First-principles data

Calculations on SrCuCrS3 [Cmcm] (spins parallel) with DFT-r2SCAN yield a net moment of 0.50 μB per atom.